First-principles data

PBEsol ΔSCF on r2SCAN+rVV10 geometries predicts that a surface Al atom (bonded to 5 O, and to O of the adsorbate; 2.0 Å below the adsorbate-free surface's top heavy atom) beside intact adsorbed RuCpEt(CO)2 on Al₂O₃ (amorphous, 7.2 surface OH per nm²) (coverage 0.90 per nm²) (remark: its lab check passed, but had no case like this; one small patch, and a learned potential made the glass; the surface is metastable, as it has a lower form; its calibration, in a metal, may not carry over) has a core-level Al 2p3/2 binding energy (from the vacuum level of the adsorbate-free surface, calibrated to one measured line) of 79.73 eV.